Simulation summary

Formula & Space group & Functional & Plasma energy [eV] & rms electron group velocity at E$_F$ [×10⁵ m/s] & Product of electrical resistivity ρ and carrier mean free path λ [×10⁻¹⁶ Ω m²] & ħω_p,min [eV] & max. plasma freq. [eV] & ρ × λ (best axis) [×10⁻¹⁶ Ω m²] \\
\hline
tetragonal Ag$_2$HfSc$_3$ & P4/mmm & r2SCAN & 3.11 & 2.92 & 16.8 & 2.17 & 3.48 & 14.0 \\